DFT results

crystal & space group & system & theory & remark & result & experimental value \\
\hline
CuCo4Nb & F-43m, cubic & - & OFR2 & doubtful: it includes the strain energy of another functional's geometry & ΔHf 0.0 eV/atom & - \\
Bi2Se2ICl & P3m1, trigonal & 2 + 2 superlattice & rev-vdW-DF2 & - & bulk elastic modulus 23 GPa & - \\
VMnCr & Cmme & 2 + 2 superlattice & PBEsol & - & density of states N(E) averaged over approximately EF ± 0.4 eV 0.908 states/eV per atom & - \\
GaAlCo6 & P4/mmm, tetragonal & 1 + 1 superlattice & MS-PBEl & - & net magnetic moment μ 1.1 μ_B/atom & - \\
Bi4CuFe3Te4 & Pm, monoclinic & - & HSE06 & not the ground state & net magnetic moment μ 0.7 μ_B/atom & - \\
3R-tungsten diselenide & R3m, rhombohedral & - & rVV10 & - & VRH shear modulus G 32.50 GPa; Young's modulus (Voigt–Reuss–Hill average) 80.50 GPa; elastic stiffness coefficient c11 176.2 GPa; elastic stiffness coefficient c12 38.47 GPa; elastic stiffness coefficient c13 16.68 GPa; elastic stiffness coefficient c33 51.31 GPa & WSe2 (P63/mmc): Young's modulus 258.6 GPa (monolayer) \\
Pb2SrBaBr2 & R-3m, rhombohedral & 2 + 2 superlattice & PBEsol & - & ρ_calc 6.342 g/cc; average nearest-neighbor distance ⟨dNN⟩ 3.117 Å; cell parameter a 4.917 Å; c-axis lattice parameter 59.97 Å; average distance d_avg from Ba to the 7 nearest atoms 3.372 Å; average distance d_avg from Sr to the 7 nearest atoms 3.264 Å & - \\
Ta6FeRu & Amm2 & 1 + 1 superlattice & PBEsol & - & density of states N(E) averaged over approximately EF ± 0.4 eV 0.697 states/eV per atom; VRH shear modulus G 88.07 GPa; Young's modulus (Voigt–Reuss–Hill average) 234.7 GPa; highest phonon frequency at q = 0 for the cell used in the calculation 207.9 cm^-1; isotropic Poisson ratio (VRH) 0.333; polycrystalline longitudinal sound velocity 4.676 km s⁻¹ & - \\
Zr2Mg & R-3m, rhombohedral & - & PBEsol+SOC & - & density of states N(E) averaged over approximately EF ± 0.4 eV 0.907 states/eV per atom & - \\
Zn2Cd2SSeTe2 & P-4 & 2 + 2 superlattice & r2SCAN & - & average volume per atom 28 Å³ per atom & - \\
Mg4SSe3 & I-42m, tetragonal & - & HSE06 & - & average volume per atom 25 Å³ per atom & - \\
Ir5Co5W2 & Pmma, orthorhombic & 2 + 2 superlattice & PBEsol & - & density of states N(E) averaged over approximately EF ± 0.4 eV 1.066 states/eV per atom; near-EF spin polarization -10.76 % & - \\
Ga2Co3Fe & Cmmm, orthorhombic & - & LDA & - & density of states N(E) averaged over approximately EF ± 0.4 eV 0.744 states/eV per atom; near-EF spin polarization -19.07 %; largest local magnetic moment (spin contribution) 2.678 Bohr magnetons & - \\
CsBrCl2 (cesium dichlorobromide) & R-3m, rhombohedral & - & r2SCAN & - & ΔHf -1.3 eV/atom & - \\
Ga2SeS & P63mc, hexagonal & - & r2SCAN+D3(BJ) & - & electron effective mass m* 0.47 mₑ & - \\
D022 niobium trialuminide & - & - & r2SCAN+SOC & - & density of states N(E) averaged over approximately EF ± 0.4 eV 0.162 states/eV per atom & - \\